First-principles data

formula & space group & theory & magnetic moment [μB/atom] \\
\hline
Mg4TiIn & Amm2 & AM05 & 0.24 \\